Computed values

Q: What does HISS give for SnSi$_{4}$Ge$_{2}$C [#8] ((001) biaxial strain, ε = -3%)?
A: The volume per atom is 18.2 Å^3/atom.

Q: What does vdW-DF-cx give for Zr2Te [P-3m1]?
A: The computed E$_{g}$ is 0.00 eV.